Simulation summary

When neutral Ta_{Nb} in TaNbO₅ [Pmc2₁] (periodic cell with 28 atoms) is calculated with RPBE, the calculated widest gap near the Fermi level is 2.845 eV and the calculated gap between filled and empty levels is 2.845 eV.

We ran mBJ on Hg substituting for Li (site 1 of 2) in Li2SnWO6 [R3] (1 in 8) and found that its calculated widest gap near the Fermi level is 3.609 eV and its calculated gap between filled and empty levels is 0.000 eV.

We ran HSE on Sc₂MgO₄ [Fd3̄m] and found that its calculated widest gap near the Fermi level is 5.743 eV and its calculated gap between filled and empty levels is 5.743 eV.

When zinc-blende CuCl [F-43m] is calculated with GGA-PBEsol, the calculated widest gap near the Fermi level is 0.859 eV and the calculated gap between filled and empty levels is 0.859 eV. As measured, it has a band gap of 3.4 eV (zincblende).

When Li₂CuSb [F4̄3m] is calculated with HSE, the calculated widest gap near the Fermi level is 1.024 eV and the calculated gap between filled and empty levels is 1.024 eV.

We ran HSE on Bi₂O₂Se (bismuth oxyselenide) [I4/mmm] and found that its calculated widest gap near the Fermi level is 1.151 eV and its calculated gap between filled and empty levels is 1.151 eV.

We ran HSE on rock-salt magnesium monoxide and found that its calculated widest gap near the Fermi level is 6.611 eV and its calculated gap between filled and empty levels is 6.611 eV. When it is measured, the band gap is 7.8 eV (magnesia).

We ran mBJ on HfSn₃O₈ [C2/m] and found that its calculated widest gap near the Fermi level is 3.774 eV and its calculated gap between filled and empty levels is 3.774 eV.

When Cl_{O} (site 3 of 4) in ordered Hf₀.₂₅Ti₀.₇₅O₂ [P2/m] (12.5% Cl substitution) is calculated with PBEsol0, the calculated widest gap near the Fermi level is 2.489 eV, the calculated gap between filled and empty levels is 0.681 eV, the net spin moment of the cell is 1 μB and the largest spin moment on one atom is 0.497 μB.

When Ta_{W} (site 1 of 3) in ordered WSe₁.₅Te₀.₅ [Cm] (1 out of 8) is calculated with DFT-LDA, the calculated widest gap near the Fermi level is 0.758 eV and the calculated gap between filled and empty levels is 0.000 eV.

When a neutral Sb-on-Sc antisite in ScGe2SbTe5 [P3m1] (36-atom cell) is calculated with r2SCAN0, the calculated widest gap near the Fermi level is 1.457 eV and the calculated gap between filled and empty levels is 1.457 eV.

When neutral Sb_{Bi} (next to 3 Se and 3 Te) in ordered BiSbSe₁.₅Te₁.₅ [Cm] (periodic cell with 30 atoms) is calculated with HSE06@PBE, the calculated widest gap near the Fermi level is 0.219 eV and the calculated gap between filled and empty levels is 0.219 eV.